h-BN (space group P63/mmc), C on B's site next to interstitial H, at the measured lattice, charge +1, spin 1/2, about C3v symmetry, nucleus: B with 3 N at 1.43 to 1.47 Å, 2.9 Å from the atom with the most spin, mean of 6 alike / hybrid DFT (HSE06) (remark: this charge is never the stable one) / nuclear quadrupole coupling constant of ¹¹B: 3.56 MHz / EFG asymmetry (Vxx − Vyy)/Vzz: 0.25 / site spin magnetisation (Voronoi-cell integration): -0.001 electrons / s-orbital spin population in the atom's PAW sphere: -0.001 electrons / spin-up minus spin-down p occupation in the atom's PAW sphere: -0.005 electrons